First-principles data

Compound; Space group; Case; Functional; Remark; ²⁷Al isotropic hyperfine coupling constant [MHz]; ²⁷Al dipolar hyperfine coupling b (A∥ = a_iso + 2b) [MHz]
alpha-aluminum oxide; R-3c, rhombohedral; nitrogen–zinc complex (N_O–Zn_Al), charge +1, spin 1/2, about C1 symmetry, nucleus: Al with 5 O at 1.86 to 1.96 Å and 1 N at 2.03 Å, 2.03 Å from the atom with the most spin; DD-PBE0 on HSE06 geometries; "this charge is never the stable one; the isotropic part lacks core polarization"; -20.7; 0.80
aluminum nitride; -; yttrium–nitrogen complex (Y_Al–N_i), charge +1, spin 1, about C1 symmetry, nucleus: Al with 4 N at 1.81 to 1.86 Å, 1.81 Å from the atom with the most spin; HSE06; the isotropic part lacks core polarization; 9.48; 3.98